DFT results

crystal  space group  method  theoretical Eg (direct) [eV]
Cs₃Na₃As₂  P3m1, #156  PBE0  0.899